First-principles data

ZrO2:Fe (Pca2₁, 12.5% cation-site substitution, 3.12% of O sites vacant for charge balance), 0 GPa, Zr28Fe4O62 quasirandom supercell, single configuration, single domain, 1-axis on the long axis, 3-axis on the polarization vector as defined from cubic fluorite by DFT-r2SCAN (remark: not checked against measurements; the polar phase is strongly distorted) => 33 component of the piezoelectric stress tensor e -1.37 C/m², 31 component of the piezoelectric stress tensor e -1.54 C/m², 32 component of the piezoelectric stress tensor e -1.87 C/m², 15 component of the piezoelectric stress tensor e -0.15 C/m², 24 component of the piezoelectric stress tensor e 0.68 C/m²
amorphous In-Ga-Zn oxide (In:Ga:Zn = 4:2:3), Zn atom (bonded to 4 O; to 5 O without the defect; 2.93 Å from the defect) at an O vacancy holding one H (charge -1; as H on metal; the missing O was bonded to 1 In, 1 Ga and 2 Zn; nearest metals Ga at 1.7 Å, Zn at 2.1 Å, In at 2.5 Å, Zn at 2.9 Å and Zn at 3.5 Å) by DFT-r2SCAN (remark: such values missed their lab check; a learned potential made the glass; it may ionize in a larger cell; metals trap two of the electrons, and in HSE06 such forms are almost never as stable as charge +1; the sign means little, as η is near 1) => ⁶⁷Zn quadrupole coupling C_Q (eQV_zz/h) -20.2 MHz, asymmetry parameter of the nuclear quadrupole interaction 0.98
freestanding (110)-oriented monoclinic Hf0.5Zr0.5O2 (P21/c) thin film with a thickness of 8 cation layers, alternating Hf and Zr planes, 3 H2O adsorbed per 38 Å² cell on each surface by r2SCAN+rVV10 (remark: not checked against measurements) => relative energy (references: bulk monoclinic P21/c and free H2O, 0 K) -81.8 meV per cation, ΔE_bulk of the parent phase relative to the m-phase (P21/c) 0.4 meV per cation
bcc Mo(110) / 4 atomic planes of bcc Ta(110) / hcp Ru(0001) junction, films in order from the bottom, supercell of 5/5/6 surface cells, strained ≤ 2.6% to match, close-packed rows of each film at 0° then 19° to those of the film below by r2SCAN + Landauer transport (remark: this method missed its lab check on sharp joins of pure metals; an idealized interface) => area-specific resistance 1.75 fΩ m², mean electron reflection probability for incidence from the lower Mo 63.9 %, average reflection probability R for electrons incident from the upper Ru side 76.5 %, G/A (Landauer) 0.4009 ×10¹⁵ S/m²
amorphous SiO2 with 4.1 OH groups/nm², C atom (in a molecule with no bond to the surface; bonded to H, 2 C and Ru; C-C 1.43 to 1.52 Å, C-Ru 2.18 Å; one of 4 alike) of intact adsorbed (benzene)(1,3-cyclohexadiene)ruthenium, θ = 0.69 nm⁻² by r2SCAN ΔSCF on r2SCAN+rVV10 geometries (remark: not checked against measurements; one small patch, and a learned potential made the glass; the surface is metastable, as it has a lower form) => core-level C 1s binding-energy shift (relative to C bonded to H, 2 C and Ru in gaseous Ru(C6H6)(chd), 1.43, 1.52 and 2.16 Å from its heavy neighbours) 0.14 eV, initial-state part of the C 1s shift (relative to C bonded to H, 2 C and Ru in gaseous Ru(C6H6)(chd), 1.43, 1.52 and 2.16 Å from its heavy neighbours) 0.72 eV, final-state (screening) part of the C 1s shift (relative to C bonded to H, 2 C and Ru in gaseous Ru(C6H6)(chd), 1.43, 1.52 and 2.16 Å from its heavy neighbours) -0.58 eV
formation of Al(CH3CH(CH2)CH3)* and one Br adatom from Al(CH3CH(CH2)CH3)Br* on the Al-terminated (110) surface of γ-phase TiAl by rev-vdW-DF2 (remark: this method missed its lab check) => activation barrier relative to the adsorbed reactant 0.10 eV
molybdenum (Mo) in Im-3m, #229, aluminum impurity atom on the (110) facet, one terrace-adsorbed Al atom per 8.1 Å of ledge, on an unreconstructed vicinal (5 4 -1) face with ledges along [1-11] and terraces 11.5 Å across by DFT-PBEsol (remark: converged only to about 0.04 eV) => change in work function (Φ − Φ_clean) -0.18 eV
(11-24)[1-100] symmetric tilt grain boundary in hcp Re by RPBE (remark: not checked against measurements) => separation work 4.87 J m-2
tetragonal (P42/nmc) HfO2 with Gd on 6.25% of the cation sites and compensating vacancies on 1.56% of the O sites, clamped to the polar phase's (001) plane at +2% biaxial strain, in its own lowest orientation, one quasi-random Hf30Gd2O63 cell by DFT-r2SCAN (remark: the same calculation in r2SCAN+rVV10 missed its lab check; the tetragonal cell is distorted, and is tetragonal only on average) => mean strain-clamped static permittivity, electronic plus ionic 26.4, static εzz at fixed strain, z along the film normal and the fourfold axis normal to z 27.5, lowest principal static dielectric constant at constant strain 17.2, intermediate principal static dielectric constant at constant strain 27.0, highest principal static relative permittivity at constant strain 35.1
the gas-phase dissociation GaI3⁻ → GaI2 + I⁻ by ωB97M-V//ωB97X-D3(BJ) (remark: not checked against measurements) => energy change on dissociation at 0 K 1.94 eV
Si3N4 on (001)-oriented Si, N atom (bonded to 3 Si at 1.74 to 1.76 Å; 5.9 Å from the defect's centre; 0.8 Å into the amorphous Si3N4 from the interface) at a Si vacancy with added 2 H (charge 0; 4.3 Å into the Si from the interface) in a stack by HSE06 ΔSCF (remark: atoms' shifts narrowly missed their lab check; one small model of the interface) => core-level shift (CLS) of N 1s from its mean binding energy inside the pristine (defect-free) amorphous Si3N4 -0.21 eV
Mg-doped tetragonal (P42/nmc) HfO2 with Mg on 3.12% of cation sites and compensating vacancies on 1.56% of O sites, epitaxially strained to the (111) plane of the polar phase at +3% biaxial strain, in its own lowest-energy orientation, single Hf31MgO63 SQS by DFT-PBEsol (remark: the same calculation in r2SCAN+rVV10 missed its lab check; the tetragonal cell is distorted, and is tetragonal only on average) => relative energy (polar Pca2_1 film = 0) -1.3 meV per formula unit